{"formula": "amorphous phase of In-Ga-Zn-O with 2:1:2 cation stoichiometry", "case": "14 Ga atoms, no defects, quench #5", "xc": "DFT-r2SCAN", "remark": "such values missed their lab check; a learned potential made the glass", "mean absolute ⁷¹Ga quadrupolar coupling constant C_Q over all sites [MHz]": 16.3, "site-averaged magnitude of the ⁷¹Ga NMR quadrupolar coupling C_Q (11 sites with 4 O in the first coordination shell) [MHz]": 16.8, "site-averaged magnitude of the ⁷¹Ga NMR quadrupolar coupling C_Q (3 sites with 5 O in the first coordination shell) [MHz]": 14.2}
{"formula": "amorphous phase of In-Ga-Zn-O with 1:4:1 cation stoichiometry", "case": "48 Ga atoms, no defects, quench #4", "xc": "HSE06 on r²SCAN geometries", "remark": "such values missed their lab check; a learned potential made the glass", "mean absolute ⁷¹Ga quadrupolar coupling constant C_Q over all sites [MHz]": 16.4, "site-averaged magnitude of the ⁷¹Ga NMR quadrupolar coupling C_Q (27 sites with 4 O in the first coordination shell) [MHz]": 17.1, "site-averaged magnitude of the ⁷¹Ga NMR quadrupolar coupling C_Q (19 sites with 5 O in the first coordination shell) [MHz]": 15.6}
{"formula": "amorphous Ga-Zn oxide (Ga:Zn = 1:1)", "case": "36 Ga atoms, defect-free, quenched sample 7", "xc": "DFT-r2SCAN", "remark": "such values missed their lab check; a learned potential made the glass", "mean absolute ⁷¹Ga quadrupolar coupling constant C_Q over all sites [MHz]": 16.6, "site-averaged magnitude of the ⁷¹Ga NMR quadrupolar coupling C_Q (31 sites with 4 O in the first coordination shell) [MHz]": 16.5, "site-averaged magnitude of the ⁷¹Ga NMR quadrupolar coupling C_Q (4 sites with 5 O in the first coordination shell) [MHz]": 17.5}